Calculated properties

[r2SCAN+rVV10] amorphous GeSe2, reaction Se-Se + H2 → Se-H + H-Se of one molecule with one Se-Se bond, at one 2.41 Å bond picked for a low transition state, with the attacked Se bonded to 1 Ge and 1 Se, and the leaving Se to 1 Se and 1 Ge at an angle of 96° to the bond (remark: barely checked against measurements; a learned potential made the glass; probably about 0.2 eV too low, to judge by coupled cluster on molecules): ETS (vs. free gas + empty glass) = 1.37 eV, activation energy relative to the molecule's lowest-energy state next to the bond = 1.23 eV